First-principles data

Q: What does PBEsol give for a neutral Kr interstitial in RbMgIrCl6 (space group P312) (27-site supercell, all Δμ = 0 relative to the elemental phases)?
A: The defect formation energy is 0.49 eV.

Q: What does HSE06 give for a neutral Zn interstitial in Pt4AuZn10 (space group C2/m) (45-site supercell, all Δμ = 0 relative to the elemental phases) (remark: doubtful: it includes the strain energy of another functional's geometry)?
A: The defect formation energy is -0.72 eV.

Task: estimate the r²SCAN result for a neutral B interstitial in Sc3Ir3BGe2 (space group P31m) (27-site supercell, all Δμ = 0 relative to the elemental phases).
Answer: defect formation energy 0.70 eV

Q: What does PBEsol give for a neutral Ge-on-B antisite in Nb2BGe (space group P63/mmc) (32-atom cell, from the pure elements) (remark: doubtful)?
A: The defect formation energy is 2.53 eV.

Q: What does HSE06 give for a neutral Pt vacancy in BaPtN (space group P42/mmc) (24-atom cell, from the pure elements) (remark: doubtful: it includes the strain energy of another functional's geometry)?
A: The defect formation energy is 2.73 eV.

Q: What does r²SCAN+SOC give for a neutral As-on-Ga antisite (site 3 of 3) in Ga3Al4P2As5 (space group R3m) (56-atom cell, from the pure elements) (remark: doubtful: it includes the strain energy of another functional's geometry)?
A: The defect formation energy is 2.45 eV.

Task: estimate the r²SCAN result for a neutral W-on-Zn antisite in W2Ir3Zn (space group P4/mmm) (24-site supercell, all Δμ = 0 relative to the elemental phases) (remark: doubtful).
Answer: defect formation energy 0.84 eV

Q: What does MACE-MPA-0 (machine-learned potential) give for a neutral O interstitial in LiAgPb2Cl6 (space group R3) (40-site supercell, all Δμ = 0 relative to the elemental phases)?
A: The defect formation energy is 0.61 eV.

Task: estimate the r²SCAN result for a neutral Ni-site vacancy in RhCo5Ni2 (space group Pmmn) (32-site supercell, all Δμ = 0 relative to the elemental phases).
Answer: defect formation energy 1.73 eV

Q: What does LDA give for a neutral H interstitial in Ba2NH (space group R3m) (28-atom cell, from the pure elements) (remark: doubtful: it includes the strain energy of another functional's geometry)?
A: The defect formation energy is -0.22 eV.

Q: What does PET-MAD-S 1.6 (machine-learned potential) give for a neutral Te-site vacancy (next to 6 In) in ordered In0.5Ga0.5S0.25Te0.75 (space group R3m) (32-site supercell, all Δμ = 0 relative to the elemental phases)?
A: The defect formation energy is 1.39 eV.

Q: What does HSE06 give for a neutral As-site vacancy (site 5 of 6) in ordered Ga0.5Al0.5As (space group P3m1) (48-site supercell, all Δμ = 0 relative to the elemental phases) (remark: doubtful: it includes the strain energy of another functional's geometry)?
A: The defect formation energy is 4.35 eV.

Task: estimate the MACE-MPA-0 (machine-learned potential) result for a neutral Ni-on-Si antisite (next to 3 Co and 1 Ni) in Hf2CoNiSi2 (space group R3m) (24-site supercell, all Δμ = 0 relative to the elemental phases).
Answer: defect formation energy 2.58 eV

Q: What does PET-OMat-S (machine-learned potential) give for a neutral Pd-on-Sn antisite (6-fold site) in PdAu3In3Sn3 (space group P3m1) (30-site supercell, all Δμ = 0 relative to the elemental phases)?
A: The defect formation energy is 0.31 eV.

Task: estimate the r²SCAN result for a neutral Ge-on-Pd antisite in SrPdRhGe2 (space group P4/nmm) (30-site supercell, all Δμ = 0 relative to the elemental phases) (remark: doubtful).
Answer: defect formation energy 0.82 eV

Q: What does HSE06 give for a neutral S-site vacancy (site 4 of 4) in BeHg3S4 (space group Cm) (32-site supercell, all Δμ = 0 relative to the elemental phases) (remark: doubtful: it includes the strain energy of another functional's geometry)?
A: The defect formation energy is 0.94 eV.

Q: What does LDA give for a neutral Ru-site vacancy in Zr4Ru (space group I4/m) (25-atom supercell, Ru-rich conditions) (remark: doubtful: it includes the strain energy of another functional's geometry)?
A: The defect formation energy is 2.17 eV.

Task: estimate the SG4 result for a neutral Zr vacancy (site 1 of 2) in Zr4NbC5 (space group R-3m) (30-atom cell, from the pure elements) (remark: doubtful: it includes the strain energy of another functional's geometry).
Answer: defect formation energy 8.75 eV

Task: estimate the PET-OMat-S (machine-learned potential) result for a neutral Ag-site vacancy in Ba2AgAuAs2 (space group P-6m2) (24-site supercell, all Δμ = 0 relative to the elemental phases).
Answer: defect formation energy 0.46 eV

Q: What does HSE06 give for a neutral In-site vacancy in HfMn4In (space group F-43m) (24-site supercell, all Δμ = 0 relative to the elemental phases) (remark: doubtful: it includes the strain energy of another functional's geometry)?
A: The defect formation energy is 2.28 eV.

Q: What does SevenNet-l3i5 (machine-learned potential) give for a neutral Sr interstitial in Sr2IrNi (space group R3m) (28-site supercell, all Δμ = 0 relative to the elemental phases)?
A: The defect formation energy is 1.36 eV.

Task: estimate the HSE06+D3(BJ) result for a neutral Ta interstitial in TaPtTe5 (space group P2_1/m) (28-site supercell, all Δμ = 0 relative to the elemental phases) (remark: doubtful: it includes the strain energy of another functional's geometry).
Answer: defect formation energy 1.91 eV

Q: What does HSE06 give for a neutral vanadium-site vacancy in VCr4Al (space group F-43m) (24-site supercell, all Δμ = 0 relative to the elemental phases) (remark: doubtful: it includes the strain energy of another functional's geometry)?
A: The defect formation energy is 5.24 eV.

Q: What does r²SCAN give for a neutral P-site vacancy (site 1 of 2) in In3N2P (space group P3m1) (36-site supercell, all Δμ = 0 relative to the elemental phases)?
A: The defect formation energy is 0.41 eV.

Task: estimate the optB88-vdW result for a neutral B interstitial in HfTiGe (space group I4/mmm) (30-site supercell, all Δμ = 0 relative to the elemental phases) (remark: doubtful: it includes the strain energy of another functional's geometry).
Answer: defect formation energy -0.41 eV

Task: estimate the PBEsol result for a neutral Cu-on-vanadium antisite (site 3 of 5) in V12CuGe3 (space group Pmmm) (32-site supercell, all Δμ = 0 relative to the elemental phases).
Answer: defect formation energy 0.54 eV

Task: estimate the r²SCAN result for a neutral Ge-site vacancy in Ti3Ta2Ge3 (space group P6_3/mcm) (32-site supercell, all Δμ = 0 relative to the elemental phases).
Answer: defect formation energy 3.69 eV

Task: estimate the HSE06 result for a neutral Hf vacancy in HfTiN2 (space group P63/mmc) (32-atom cell, from the pure elements) (remark: doubtful: it includes the strain energy of another functional's geometry).
Answer: defect formation energy 4.20 eV

Q: What does r²SCAN give for a neutral Ru-site vacancy (site 3 of 7) in Ti3Ta2Nb2Ru7 (space group Pm) (28-site supercell, all Δμ = 0 relative to the elemental phases)?
A: The defect formation energy is 2.39 eV.

Task: estimate the PBEsol result for a neutral Ir-on-Ti antisite in TiIrO4 (space group Pmn2_1) (48-site supercell, all Δμ = 0 relative to the elemental phases).
Answer: defect formation energy 6.66 eV

Q: What does PBEsol give for a neutral Ir-site vacancy in IrCo3Al4 (space group P4/mmm) (32-site supercell, all Δμ = 0 relative to the elemental phases)?
A: The defect formation energy is 2.00 eV.

Q: What does vdW-DF3-opt2 give for a neutral Se-site vacancy (4-fold site) in dibismuth triselenide (Bi2Se3) (space group P-1) (30-atom supercell, Bi-rich conditions) (remark: doubtful: it includes the strain energy of another functional's geometry)?
A: The defect formation energy is 1.15 eV.